Al3Ru2Mg (P4/mmm) was studied in DFT (PBEsol), where its density of electronic states g(E) within roughly 0.2 eV on either side of the Fermi level equals 0.236 states/eV per atom, its G_VRH equals 88.08 GPa, its Young's modulus (Voigt–Reuss–Hill average) equals 213.8 GPa, its stiffness matrix element C11 equals 283.3 GPa, its stiffness matrix element C12 equals 90.29 GPa and its stiffness matrix element C13 equals 81.55 GPa.